Calculated properties

FeMn3SiB4 (space group Immm) by r²SCAN => ΔHf -0.32 eV/atom
Cu16In8Al8SnS31 (space group P1) by r2SCANh => ΔHf -0.79 eV/atom
Ti2GeO6 (space group Fddd) by HSE06 => ΔHf -2.67 eV/atom
Sr3BaN2Br2 (space group R-3m) by r²SCAN => ΔHf -1.48 eV/atom
Ti9Ta3Sn3C8As3 (space group Pm) by r²SCAN => ΔHf -0.80 eV/atom
Zr4Sn3SiTe4 (space group P-42m) by r²SCAN => ΔHf -0.78 eV/atom
Zr2CO (space group P63/mmc) by r²SCAN => ΔHf -1.92 eV/atom
W26C27 (space group Amm2) by r²SCAN => ΔHf -0.07 eV/atom
Sc4Se5 (space group I4/m) by r²SCAN => ΔHf -1.94 eV/atom
Nb5Ba5O14 (space group P2/m) by r²SCAN => ΔHf -2.98 eV/atom
α-VSr2O4 by r2SCAN+U => ΔHf -3.01 eV/atom
Hf7CaS12 (space group Cmcm) by r²SCAN => ΔHf -1.84 eV/atom